DFT results

Ga dangling bond with two Sb and one O back-bond near the Al2O3/Ga-terminated GaSb(001) interface, 0.2 Å into the GaSb from interface 1, the upper cation-terminated (001) face of GaSb against Al2O3, total charge 0, reaction: Ga• + HF → Ga-F + H by HSE (remark: one path at one site in one model; the released atom ends up bonded, not free; an end point may not be fully relaxed; more than one step, with one saddle converged; not checked against measurements) -> ETS relative to neutral DB + HF(g) 0.73 eV